{"compound": "monoclinic ZrO2", "space_group": "P21/c", "system": "Al on Zr's site next to Y on Zr's site, charge -1, spin 1/2, about C1 symmetry, nucleus: O with 1 Al at 1.89 Å, 1 Zr at 2.17 Å and 1 Y at 2.57 Å, with the most spin", "method": "HSE06", "remark": "this charge is never the stable one", "principal ¹⁷O hyperfine value (smallest in size) [MHz]": 31.7, "principal ¹⁷O hyperfine value (middle in size) [MHz]": 32.5, "principal ¹⁷O hyperfine value (largest in size) [MHz]": -235, "core-polarization part of the isotropic ¹⁷O hyperfine coupling [MHz]": 76.5}
{"compound": "Hf0.5Zr0.5O2:Sn (Pca2₁, Sn on 6.25% of cation sites)", "system": "(111) layer under equibiaxial strain of -2%, one Hf15Zr15Sn2O64 special quasi-random cell, domain-wall-free polarization reversal through the tetragonal phase", "method": "PBEsol", "remark": "the same calculation in r2SCAN+rVV10 missed its lab check; real films switch at far lower fields", "intrinsic coercive field from the path's steepest slope (forward) [MV/cm]": 10.9, "intrinsic coercive field from the path's steepest slope (backward) [MV/cm]": 10.6}
{"compound": "bare Al(111)", "system": "ordered monolayer of the carboxylic acid C13H10O2 (R-COOH → RCOO* + ½ H2, R = biphenyl-4-yl), 4.84 molecules per nm², 2 per cell", "method": "r2SCAN+rVV10 on rev-vdW-DF2 geometries", "remark": "not checked against measurements", "work function of the uncoated surface [eV]": 4.16}
{"compound": "reaction Rh(EtCp)(CO)2(g) + 0.1786 CH3CH2OH(g) → Rh(s) + 5/7 cyclo[C(CHCH3)CHCHCHCH](g) + 2.179 CH2CO(g)", "method": "ωB97M-V with measured sublimation enthalpies", "remark": "this method missed its lab check", "reaction enthalpy at 298 K [eV]": 2.34}
{"compound": "the gas-phase oxidative addition W(CO)5 + PH3 → WH(PH2)(CO)5", "method": "PBE0-D3(BJ) on a saddle from the learned potential OrbMol-v2", "remark": "not checked against measurements; DFT didn't confirm this saddle", "transition-state electronic energy relative to the separated reactants (singlet path, step 2 of 2) [kJ/mol]": -26.8}
{"compound": "acid dissociation [Hg(C6H5N3)(H2O)5]²⁺ ⇌ [Hg(C6H5N3)(OH)(H2O)]⁺ + 3 H2O + H⁺ in water", "system": "ligand, in any protonation state: benzotriazole", "method": "r2SCAN-D4/SMD//B3LYP-D4 with 12 explicit outer waters", "remark": "the same calculation in ωB97M-V/SMD missed its lab check; the method's mean absolute error on like measurements is 2.6 log units", "pKa at 25 °C": 0.8}
{"compound": "3C-silicon carbide", "system": "complex of a P dopant on a Si site and a Si-site vacancy, 3C polytype, charge 0, spin 3/2, about Cs symmetry, nucleus: P with 4 C at 1.75 to 1.84 Å, part of the defect, 4.91 Å from the atom with the most spin", "method": "PBEsol on HSE06 geometries", "net spin on the atom (in its Voronoi cell) [electrons]": 0.016}
{"compound": "adsorbate-free Ta(110) surface", "system": "ordered monolayer of the phosphonic acid C10H6F17O3P (R-PO(OH)2 → RPO3* + H2, R = 1H,1H,2H,2H-perfluorodecyl), packing density 3.72 molecules/nm², 2 per supercell", "method": "BEEF-vdW on rev-vdW-DF2 geometries", "remark": "this kind of calculation missed its lab check; such changes were mostly too negative", "change in work function on coating [eV]": -0.88}
{"compound": "IrSi", "space_group": "Pnma", "system": "Ti migration by the vacancy mechanism, on Ir's site, paired with a vacancy of Ir, axes b < a < c", "method": "PBEsol on r2SCAN geometries", "remark": "not checked against measurements", "solute-vacancy binding energy (positive if they attract) [eV]": 0.24}
{"compound": "HZO", "space_group": "Pc", "system": "complex of a Mg dopant on a Hf site and an O-site vacancy, O site, 2 Hf + 1 Zr neighbours at a mean 2.11 Å, net moment 0 μB at charge 0 and 1 μB at charge -1", "method": "r²SCAN", "remark": "the host also self-traps holes; such energies were too low in their lab check", "vertical emission energy if radiative (hole capture at charge -1) [eV]": 2.52}
{"compound": "SiO2 on the polar faces of 4H-SiC", "system": "O atom (bonded to 3 Si at 1.80 to 1.90 Å; 2.6 Å from the defect's centre; 0.4 Å into the 4H-SiC from the interface at the C face (000-1) of 4H-SiC) at a Si vacancy (charge +1; spin moment 1 μB; 1.4 Å into the 4H-SiC from the interface at the C face (000-1) of 4H-SiC) in a stack", "method": "PBEsol ΔSCF on HSE06 geometries", "remark": "atoms' shifts narrowly missed their lab check; one small model of the interface; atoms move off their sites", "initial-state part of the O 1s shift (relative to the same atom without the defect) [eV]": 2.12, "final-state (screening) part of the O 1s shift (relative to the same atom without the defect) [eV]": -0.47}
{"compound": "N on Si's site with added H near the interface of SiO2 on Si0.75Ge0.25(001) strained to Si", "system": "8.1 Å deep in Si0.75Ge0.25, measured from interface 1", "method": "HSE06", "remark": "one site in one model; the passivant doesn't stay bonded at the defect; not checked against measurements", "passivation reaction energy (negative if exothermic) exchanging atoms with H2 molecules (Fermi level at mid-gap of Si0.75Ge0.25) [eV]": -0.48}
{"compound": "β-silicon nitride", "system": "complex of a Ge dopant on a Si site and a Ge dopant on a Si site, charge -1, spin 1/2, about C1 symmetry, nucleus: Ge with 4 N at 1.87 to 1.93 Å, part of the defect and with the most spin", "method": "PBEsol on HSE06 geometries", "remark": "this charge is never the stable one; the sign means little, as η is near 1", "quadrupole coupling eQVzz/h of ⁷³Ge [MHz]": 16.4}
{"compound": "monoclinic tungsten trioxide", "space_group": "P2_1/c", "system": "Rh dopant on a W site", "method": "HSE06", "remark": "a charge may not be stable", "zero phonon line (hole capture at charge -2) [eV]": 1.74, "relaxation energy (hole capture at charge -2) [eV]": 0.77, "mean phonon energy (hole capture at charge -2) [meV]": 83, "lower bound on the Huang Rhys factor (hole capture at charge -2)": 9.3, "classical barrier to nonradiative capture (hole capture at charge -2) [eV]": 0.30, "emission peak if radiative (hole capture at charge -2) [eV]": 0.97}
{"compound": "SiGe (F-43m) with Be on 1.56% of the Si sites (3.7×10²⁰ cm⁻³)", "system": "ordered alloy, periodic array of neutral dopants, at the undoped r2SCAN lattice, no spin-orbit coupling", "method": "LAK on r2SCAN geometries", "remark": "the same calculation in HSE06 missed its lab check", "calculated change in the band gap (undoped host with as many holes in jellium) [eV]": 0.015, "optical effective mass (undoped host with as many holes in jellium) [m_e]": 0.335, "unscreened plasma energy (undoped host with as many holes in jellium) [eV]": 1.74}
{"compound": "unsupported (0001) nanosheet of 7 cation layers taken from the wurtzite polymorph of AlN (P6_3mc)", "system": "2×2 lateral cell, 3 adsorbed OH⁻ on the positive polar face and 3 H⁺ on the negative one, 1 Lu on Al sites per 33 Å² in the first cation layer of the positive face", "method": "LDA on r2SCAN+rVV10 geometries", "remark": "not checked against measurements; includes a lasting rearrangement of the host; sensitive to the arrangement of H", "change on doping in the vacuum-level step (polarization's positive face minus polarization's negative face) [eV]": -0.19}